First-principles data

ωB97M-V//r2SCAN+rVV10 gives HNMe2 adsorbed on Si0.5Ge0.5(100), with OH on each dimer's Si and H on its Ge, on alternate sides of the row (coverage 0.82 per nm², intact) (remark: not checked against measurements; one random arrangement of the alloy) an adsorption energy (negative if bound) of -0.75 eV. HSE06-D3//r2SCAN+rVV10 gives MeSH adsorbed on β-Si3N4(0001) with 6.0 NH2 and 6.0 NH per nm² (coverage 0.67 per nm², intact) (remark: not checked against measurements) an adsorption energy (negative if bound) of -0.39 eV. RPBE//rev-vdW-DF2 predicts that Ir(EtCp)(chd) adsorbed on Ir(211) precovered with 7.7 O per nm² (1.82 nm² cell, chd: 1,3-cyclohexadiene) (remark: the same calculation in rev-vdW-DF2 missed its lab check on clean surfaces) has an adsorption energy (negative if bound) of 0.00 eV. vdW-DF2 predicts that HfCp2Cl2 adsorbed on bare Ru(0001) (coverage 0.99 per nm², intact) (remark: the same calculation in r2SCAN+rVV10 missed its lab check; at best metastable, as a reacted form is lower in r2SCAN+rVV10) has an adsorption energy (negative if bound) of -0.64 eV. r2SCAN+rVV10//rev-vdW-DF2 gives adsorbed CH3NC(CH3)NCH2 on Co(0001) (remark: the same calculation in rev-vdW-DF2 missed its lab check) an adsorption energy (negative if bound) of -2.63 eV and a formation energy (against CH4(g), NH3(g) and H2(g)) of 4.29 eV. r2SCAN+rVV10//rev-vdW-DF2 gives atomic F adsorbed on Mo/N-terminated β-Mo2N(001) (remark: the same calculation in rev-vdW-DF2 missed its lab check) an adsorption energy (negative if bound) of -5.29 eV and a formation energy (against HF(g) and H2(g)) of -1.62 eV. RPBE-D3//r2SCAN+rVV10 gives N2 adsorbed on α-cristobalite SiO2(101) with 2.4 –OSi(CH3)3 and 2.4 –OH per nm² (coverage 0.61 per nm², intact) (remark: not checked against measurements; one of several forms of this termination) an adsorption energy (negative if bound) of -0.19 eV. rev-vdW-DF2 predicts that CH4 on the CH3-modified CuAl2(001) slab (θ phase, aluminum termination, initial CH3 surface density 4.1 per nm²) (1.46 nm² cell) (remark: this method missed its lab check on clean surfaces; the surface itself rearranges) has an adsorption energy (negative if bound) of -0.21 eV and a change in adsorption energy from the clean surface (positive if weaker) of -0.08 eV. RPBE-D3//r2SCAN+rVV10 predicts that Mo(CO)6/a-InGaZnO4 with 6.9 surface OH groups per nm² (coverage 0.86 per nm², intact) (remark: not checked against measurements; one small patch, and a learned potential made the glass; the surface is metastable, as it has a lower form) has an adsorption energy (negative if bound) of -0.71 eV. RPBE gives HCl on clean NiSi(010) (Pnma setting, b the shortest axis) (coverage 0.89 per nm², intact) (remark: not checked against measurements; the thin slab distorts; the surface is metastable, as it has a lower form; at best metastable, as a reacted form is lower in r2SCAN+rVV10) an adsorption energy (negative if bound) of -0.04 eV. RPBE//rev-vdW-DF2 predicts that H2O adsorbed on Si-terminated tetragonal MoSi2(112) precovered with 12.1 O per nm² (1.24 nm² cell) (remark: the same calculation in rev-vdW-DF2 missed its lab check on clean surfaces; the surface itself rearranges; the layer has a lower arrangement that the search missed; may include a further rebuilding of the surface) has an adsorption energy (negative if bound) of -0.80 eV and a change in adsorption energy from the clean surface (positive if weaker) of -0.66 eV. ωB97M-V//r2SCAN+rVV10 gives hexafluorobutadiene adsorbed on fluorinated β-Ga2O3(010), with 2.9 terminal F and 8.7 bridging F per nm² (coverage 0.73 per nm², intact) (remark: not checked against measurements; the surface is metastable, as it has a lower form) an adsorption energy (negative if bound) of -0.96 eV. RPBE//rev-vdW-DF2 gives atomic Cl coadsorbed with 7.9 preadsorbed CO per nm² on Rh(111) (1.01 nm² cell) (remark: the same calculation in rev-vdW-DF2 missed its lab check on clean surfaces) an adsorption energy (negative if bound) of -2.20 eV and a change in adsorption energy from the clean surface (positive if weaker) of 0.75 eV. rev-vdW-DF2//r2SCAN+rVV10 gives TaCl5 adsorbed on hydroxylated monoclinic HfO2(-111), with 2.3 terminal OH and 2.3 bridging OH per nm² (coverage 0.76 per nm², intact) (remark: not checked against measurements; a bond of the surface opens) an adsorption energy (negative if bound) of -2.53 eV. HSE06-D3//r2SCAN+rVV10 gives PH3/monolayer MoS2, freestanding (coverage 0.72 per nm², intact) (remark: not checked against measurements) an adsorption energy (negative if bound) of -0.29 eV. rev-vdW-DF2//r2SCAN+rVV10 predicts that Hf(NMe2)4 adsorbed on hydroxylated anatase TiO2(001), with 4.7 terminal OH per nm² (coverage 0.78 per nm², intact) (remark: not checked against measurements; the real surface's reconstruction is left out; at best metastable, as a reacted form is lower in r2SCAN+rVV10) has an adsorption energy (negative if bound) of -1.41 eV.